formula; space group; system; method; remark; result
2H-WS2; -; Se_S defect, with the pure elements as reservoirs; r²SCAN+rVV10 with HSE06 band edges; not checked against measurements; "formation energy with the Fermi level at midgap 0.47 eV; most stable charge state with the Fermi level at midgap 0.00 e"
InAl7N8; Cm; O_N defect, an ordered alloy, on the 4b site with 3 Al + 1 In neighbours at a mean 1.92 Å, with the pure elements as reservoirs; HSE06; "a lower state may be missing; not checked against measurements"; "formation energy with the Fermi level at midgap -2.63 eV; most stable charge state with the Fermi level at midgap 1 e; ΔEf(q = +1) with the Fermi energy at the VBM -4.91 eV; ΔEf(q = 0) with the Fermi energy at the VBM -0.69 eV; ΔEf(q = -1) with the Fermi energy at the VBM 3.59 eV"
ferroelectric LiNbO3; -; W_Nb defect, with the pure elements as reservoirs; HSE06; "a hybrid suits this metal reservoir poorly; not checked against measurements"; "formation energy with the Fermi level at midgap 1.41 eV; most stable charge state with the Fermi level at midgap 1 e; ΔEf(q = +1) with the Fermi energy at the VBM -1.21 eV; ΔEf(q = 0) with the Fermi energy at the VBM 3.12 eV; ΔEf(q = -1) with the Fermi energy at the VBM 7.63 eV"
wurtzite CdSe; -; W_i defect, with the pure elements as reservoirs; r²SCAN+rVV10 with HSE06 band edges; "a lower state may be missing; an unsure finite-size correction; not checked against measurements"; "formation energy with the Fermi level at midgap 4.02 eV; most stable charge state with the Fermi level at midgap 3 e"